Computed values

Within mBEEF, Ba1 Ca1 O6 Sn1 Ti1 (F-43m, #216) is found to have a heat of formation of -2.88 eV atom⁻¹.
Within PET-MAD-S 1.6 (machine-learned potential), Ba5 Ca1 (P4/mmm, #123) is found to have a V/N of 59.4 Å³ per atom.
Within AM05, Bi1 Cd1 Cl6 Tl1 (P312, #149) is found to have a mean clamped-ion dielectric constant of 3.606, a n_avg (long-wavelength limit, mean over directions) of 1.899 and an optical anisotropy Δn (ne − no) of -0.092.
Hg2 O1 Te1 (I-42d, #122) was studied in LDA, where its heat of formation equals -0.24 eV atom⁻¹.